{"compound": "BaMgAu2V2O8", "space_group": "P-3", "method": "SCAN+rVV10", "formation enthalpy [eV atom⁻¹]": -2.23}
{"compound": "Zn2STe", "space_group": "P-4m2", "method": "r2SCAN", "formation enthalpy [eV atom⁻¹]": -0.71}
{"compound": "Hf3WAl2", "space_group": "P-3m1", "method": "r2SCAN", "formation enthalpy [eV atom⁻¹]": -0.32}
{"compound": "Ir3Au", "space_group": "R-3m", "method": "MACE-MPA-0 (machine-learned potential)", "formation enthalpy [eV atom⁻¹]": 0.17}
{"compound": "SrLiO2", "space_group": "P4/mmm", "method": "MACE-MPA-0 (machine-learned potential)", "formation enthalpy [eV atom⁻¹]": -2.04}
{"compound": "Ti2CoPtNi2Zn2", "space_group": "C222", "method": "revTPSS", "remark": "doubtful: it includes the strain energy of another functional's geometry", "formation enthalpy [eV atom⁻¹]": -0.50}
{"compound": "Mo2Ru3Ir2Rh", "space_group": "Amm2", "method": "r²SCAN+SOC", "formation enthalpy [eV atom⁻¹]": -0.25}
{"compound": "ZnCd4SSe4", "space_group": "Imm2", "method": "r2SCAN", "formation enthalpy [eV atom⁻¹]": -0.78}
{"compound": "LaZnSi", "space_group": "I41md", "method": "HSE06", "formation enthalpy [eV atom⁻¹]": -0.70}
{"compound": "Hf2NiAl3", "space_group": "R-3m", "method": "PBEsol", "formation enthalpy [eV atom⁻¹]": -0.54}
{"compound": "Zr3PtS3Se5", "space_group": "P3m1", "method": "vdW-DF2", "formation enthalpy [eV atom⁻¹]": -1.23}
{"compound": "La2HfO5", "space_group": "Cmcm", "method": "r²SCAN+rVV10", "remark": "doubtful: it includes the strain energy of another functional's geometry", "formation enthalpy [eV atom⁻¹]": -3.72}
{"compound": "Ti4Pd", "space_group": "I4/mmm", "method": "r2SCAN", "formation enthalpy [eV atom⁻¹]": -0.24}
{"compound": "CsRbHOCl", "space_group": "P1", "method": "LDA", "remark": "doubtful: it includes the strain energy of another functional's geometry", "formation enthalpy [eV atom⁻¹]": -1.72}
{"compound": "K2Ag2TiS4", "space_group": "C222", "method": "LDA", "formation enthalpy [eV atom⁻¹]": -1.11}
{"compound": "ZrNi2In", "space_group": "P6_3/mmc", "method": "HSE06", "formation enthalpy [eV atom⁻¹]": -0.43}